First-principles data

We ran GGA-PBEsol on Hf substituting for Cu in CuBC4N4 in P-43m (1 in 4) and found that its ΔE_sub is 0.61 eV.